chalcopyrite As2GeMg(110) slab
functional: PET-MAD, on structures that it relaxed and DFT didn't
remark: on (110), S next to Mg, H to As
barrier to splitting adsorbed H2S by a learned potential, which relaxed the structures: 0.19 eV
transition-state energy for splitting H2S by a learned potential, which relaxed the structures: -0.79 eV
energy of H2S's fragments side by side by a learned potential, which relaxed the structures: -0.80 eV

LaNi2Ga5 (space group Immm), (103) surface
functional: PET-MAD, on structures that it relaxed and DFT didn't
remark: on (103), S next to La, H to La and Ni
barrier to splitting adsorbed H2S by a learned potential, which relaxed the structures: 0.32 eV
transition-state energy for splitting H2S by a learned potential, which relaxed the structures: -0.62 eV